With r²SCAN + T-matrix and Boltzmann transport, we obtain for an erbium-on-indium substitution in ZnInGaO$_{4}$ (space group R3m) (ordered model, charge q = 0, n$_{def}$ = 1×10²⁰ cm⁻³) (remark: this method missed its lab check; the real, disordered material conducts heat much less well) a mean phonon-defect scattering rate from the force-constant change alone (1.5 THz) of 0.093 ns⁻¹.
Calculations on a cadmium-on-gallium substitution in beta-Ga$_{2}$O$_{3}$ (space group C2/m) (octahedral Ga position, defect charge -1, N$_{defect}$ = 1 x 10^20 cm^-3, carrier scattering of phonons omitted) with r²SCAN + T-matrix and Boltzmann transport (remark: this method missed its lab check on dopants that give free carriers; the defect's scattering is probably a little low) yield a mean phonon-defect scattering rate from the force-constant change alone (1.5 THz) of 1.1 ns⁻¹, a mean phonon-defect scattering rate from the force-constant change alone (2 THz) of 5.0 ns⁻¹, a mean phonon-defect scattering rate from the force-constant change alone (3 THz) of 65 ns⁻¹, a mean phonon-defect scattering rate from the force-constant change alone (4 THz) of 57 ns⁻¹ and a mean phonon-defect scattering rate from the force-constant change alone (6 THz) of 52 ns⁻¹.
Calculations on Ru on C's site in 4H-SiC (space group P63mc) (4H polytype, quasi-cubic (k) C site, neutral, 1e20 defects/cm³) with HSE06 (partly with r²SCAN force constants) + T-matrix and Boltzmann transport (remark: the same calculation in r2SCAN missed its lab check; from a small supercell, whose images affect the defect strongly; rough, as it relaxed to another structure than r2SCAN's; that move may be an artifact of one k-point) yield a mean phonon-defect scattering rate from the force-constant change alone (2 THz) of 0.19 ns⁻¹, a mean phonon-defect scattering rate from the force-constant change alone (3 THz) of 1.1 ns⁻¹, a mean phonon-defect scattering rate from the force-constant change alone (4 THz) of 6.6 ns⁻¹, a mean phonon-defect scattering rate from the force-constant change alone (6 THz) of 72 ns⁻¹, a mean phonon-defect scattering rate from the force-constant change alone (8 THz) of 130 ns⁻¹ and a mean phonon-defect scattering rate from the force-constant change alone (12 THz) of 140 ns⁻¹.
Calculations on a cobalt interstitial defect in 2H-AlN (defect conc. 1E20/cm3, q = +1, 2 unpaired e⁻, excl. free-carrier scattering) with PBEsol (partly with r²SCAN force constants) + T-matrix and Boltzmann transport (remark: the same calculation in r2SCAN missed its lab check on dopants that give free carriers; the defect's scattering is probably a little low; leaves out scattering by the defect's spin or reorientation) yield a mean phonon-defect scattering rate from the force-constant change alone (2 THz) of 0.11 ns⁻¹, a mean phonon-defect scattering rate from the force-constant change alone (3 THz) of 0.67 ns⁻¹, a mean phonon-defect scattering rate from the force-constant change alone (4 THz) of 2.6 ns⁻¹, a mean phonon-defect scattering rate from the force-constant change alone (6 THz) of 36 ns⁻¹, a mean phonon-defect scattering rate from the force-constant change alone (8 THz) of 90 ns⁻¹ and a mean phonon-defect scattering rate from the force-constant change alone (12 THz) of 100 ns⁻¹.